{"compound": "Ag2In2Si", "space_group": "Cm", "method": "PET-OMAD-S (machine-learned potential)", "formation energy from the elements [eV per atom]": 0.2}
{"compound": "C2Hf2N3Ti3", "space_group": "Imm2", "system": "+2% equibiaxial strain in (001)", "method": "r²SCAN", "average DOS within approximately ±0.2 eV of the Fermi level [states/eV per atom]": 0.331, "mean biaxial stress (tension positive) [GPa]": 11.34}
{"compound": "Ga2S3", "system": "2D sheet", "method": "GGA-PBE", "CBM depth below vacuum [eV]": 6.0}
{"compound": "O8SnZr3", "space_group": "Pm-3m", "method": "GGA-PBEsol", "volume per atom [Å3/atom]": 11}
{"compound": "SSeTi", "space_group": "P3m1", "system": "in the unit cell of HfSSe", "method": "PBE+D3(BJ)", "Voigt–Reuss–Hill shear modulus [GPa]": 17.10, "aggregate Young's modulus Y (VRH) [GPa]": 36.79, "C11 [GPa]": 79.37, "C12 [GPa]": 8.52, "C13 [GPa]": -1.74}
{"compound": "Ag5CuGaSn", "space_group": "Pmm2", "system": "+1.5% axial strain in the [100] direction", "method": "GGA-PBE", "cell parameter a [angstrom]": 4.748, "b-axis lattice constant [angstrom]": 5.923, "c [angstrom]": 5.063, "density [g/cm^3]": 9.229, "nearest-neighbor distance averaged over all atoms [angstrom]": 2.848, "minimum distance from Ga to its nearest neighbors [angstrom]": 2.827}
{"compound": "Y2GaAl3N6", "space_group": "Cm", "method": "GGA-PBE", "calculated min. direct gap [eV]": 2.562}
{"compound": "Ag4O7V2", "space_group": "P-3m1", "method": "PET-MAD-S 1.6 (machine-learned potential)", "remark": "without LO-TO splitting", "highest phonon wavenumber at q = 0 (without LO–TO splitting) [cm⁻¹]": 913}
{"compound": "BrHg", "space_group": "I4/mmm", "method": "r²SCAN+D3(BJ)", "cell parameter a [angstrom]": 4.643, "c [angstrom]": 11.29, "density [g/cm^3]": 7.652, "nearest-neighbor distance averaged over all atoms [angstrom]": 2.588, "experiment": "a = 4.66, c = 11.12 Å (HgCl type), density = 7.51 g/cm³"}
{"compound": "O5Ta2", "space_group": "Pbam", "method": "mBJ", "electron effective mass [m_0]": 0.81}
{"compound": "Cu2InScO4", "space_group": "P-3m1", "method": "PBE+U+D3(BJ)", "volume per atom [Å3/atom]": 13}
{"compound": "AlGaSe4Zn", "space_group": "I-4", "method": "GGA-PBEsol", "electron effective mass [m_0]": 0.16}